[rev-vdW-DF2] Ir(111) + 1/4 ML O (fcc hollows, 2×2), band of the symmetric Ru-C stretch of CH bonded to two C and Ru (one mode per cell) at the reacting site after the step RuCp2 → Ru(C5H5)* + C5H5*, supercell cross-section 1.0 nm² (remark: the product may have lower forms): mean length of the stretching bonds = 2.204 Å
[rev-vdW-DF2] amorphous SiO2 with 4.1 OH/nm², band of the N-C stretch of CH2 bonded to C and N (mixed with the N-C stretch of CH3 bonded to N; the highest in wavenumber of 3 such; one mode per cell) at the reacting site before the step O-H* + O-Hf(NEtMe)3* → (O)2Hf(NEtMe)2* + HNEtMe (earlier: Hf(NEtMe)4 binds at O-H and loses NEtMe as HNEtMe), supercell cross-section 1.5 nm² (remark: one small patch, and a learned potential made the glass): mean length of the stretching bonds = 1.464 Å
[rev-vdW-DF2] adsorbate-free Ru(0001), band of the Ru-C stretch of C bonded to O and Ru (2 modes per cell) at the reacting site after the step W(CO)5* → W(CO)4* + CO* (earlier: W(CO)6 dissociates at its bond to CO), supercell cross-section 1.0 nm² (remark: the product may have lower forms): mean length of the stretching bonds = 1.897 Å
[DFT (PBEsol)] (110)-oriented silicon with hydrogen surface termination outside the reaction site, band of the symmetric Si-Cl stretch of Cl bonded to Si (one mode per cell) at the reacting site after the step SiHCl3(g) → SiHCl2* + Cl* (at two bonded surface atoms (bare Ge and bare Ge)), supercell cross-section 1.3 nm² (remark: the product may have lower forms): mean length of the stretching bonds = 2.058 Å
[DFT (PBEsol)] β-Si3N4(0001) covered with NH2 (6.0 nm⁻²) and NH (6.0 nm⁻²), band of the antisymmetric N-H stretch of weakly hydrogen-bonded NH2 bonded to Si (2 modes per cell) at the reacting site after the step N-MoF5* + NH3 → N-MoF4(NH2)* + HF (earlier: MoF6 binds at N-H and loses F as HF; one surface proton had also moved), supercell cross-section 1.5 nm² (remark: the product may have lower forms): mean length of the stretching bonds = 1.022 Å
[r2SCAN+rVV10] amorphous InGaZnO4 with 6.9 OH/nm², band of the Ga-O stretch of OH bonded to Ga (one mode per cell) at the reacting site before the step O-H* + SiH3(NiPr2) → O-SiH3* + HNiPr2, supercell cross-section 1.2 nm² (remark: one small patch, and a learned potential made the glass): mean length of the stretching bonds = 1.789 Å, Cartesian force constant between the bond's two atoms (along the bond) = 19.9 eV/Å²
[rev-vdW-DF2] clean germanium (100) surface with p(2×2) dimer buckling, band of the N-C stretch of CH3 bonded to N (mixed with the C-C stretch of CH3 bonded to C; the 3rd highest in wavenumber of 3 such; 3 modes per cell) at the reacting site after the step Hf(NEtMe)4 → Hf(NEtMe)3* + NEtMe*, supercell cross-section 1.3 nm² (remark: the product may have lower forms): mean length of the stretching bonds = 1.473 Å
[rev-vdW-DF2] hydroxyl-terminated α-Al2O3(0001) (15.3 μ-OH/nm²), band of the Ru-C stretch of C bonded to O and Ru (one mode per cell) at the reacting site after the step Ru(dmbd)(CO)3 → Ru(dmbd)(CO)2* + CO (dmbd = 2,3-dimethylbutadiene), supercell cross-section 1.4 nm² (remark: the product may have lower forms): mean length of the stretching bonds = 1.886 Å
[r2SCAN+rVV10] adsorbate-free Mo(110), band of the C-H stretch of CH3 bonded to Mo and Si (the 2nd highest in wavenumber of 3 such; one mode per cell) at the reacting site before the step F* + SiMe3* → SiMe3F (earlier: SiMe3F dissociates at its bond to F), supercell cross-section 1.1 nm²: mean length of the stretching bonds = 1.124 Å, Cartesian force constant between the bond's two atoms (along the bond) = 21.9 eV/Å²
[rev-vdW-DF2] amorphous HfO2 with 6.7 OH/nm², band of the Hf-O stretch of O bonded to Hf and Mo (mixed with the Mo-O stretch of OH bonded to Hf and Mo; Hf-O stretch of OH bonded to Hf and Mo; the higher in wavenumber of 2 such; one mode per cell) at the reacting site after the step O-H* + MoO2Cl2 → O-MoO2Cl* + HCl, supercell cross-section 1.2 nm² (remark: one small patch, and a learned potential made the glass; the product may have lower forms): mean length of the stretching bonds = 2.157 Å
[rev-vdW-DF2] adsorbate-free Rh(111), band of the Mo-Cl stretch of Cl bonded to Mo (one mode per cell) at the reacting site after the step MoO2Cl2 → MoO2Cl* + Cl*, supercell cross-section 1.0 nm² (remark: the product may have lower forms): mean length of the stretching bonds = 2.267 Å